Computed values

At the PBEsol at r²SCAN's lattice level, Si-site C (CSi) in β-silicon nitride (charge state +1, Cs symmetry) shows an interatomic distance d_C–N from the defect C, averaged over 3 adjacent N atoms of 1.399 Å. At the harmonic transition-state theory on r²SCAN+rVV10//rev-vdW-DF2 level, the bimolecular surface reaction of WCl$_{5}$ and AlH$_{3}$Cl adsorbates to WHCl$_{5}$ and AlH$_{2}$Cl adsorbates on the (110) face of tungsten (remark: the same calculation in rev-vdW-DF2 missed its lab check on barriers; the barrier may be far too high, as the path may not begin at the reactant's lowest pose; only an estimate, as no saddle converged) shows a common logarithm of the rate constant of the forward reaction in s⁻¹ per site, at 200 °C and unit coverages of -8.1, a common logarithm of the rate constant of the forward reaction in s⁻¹ per site, at 300 °C and unit coverages of -4.5 and a common logarithm of the rate constant of the forward reaction in s⁻¹ per site, at 400 °C and unit coverages of -2.0.